First-principles data

crystal	space group	functional	remark	result
yttrium carbide Y2C3	I-43d	AM05	-	density of states within about 0.4 eV of the Fermi level 0.347 states/eV per atom
Al2In5N3Sb4	R3m	DFT (r2SCAN)	-	volume 24.4 Å³/atom
Co2CuAl intermetallic	P4/mmm	DFT (PBEsol)	-	bulk modulus 197 GPa
TiHf2S3Se3	R3	DFT (PBEsol)	doubtful: the gap is so narrow that the bands may be inverted	hole mass (harmonic mean over directions) 0.227 m_e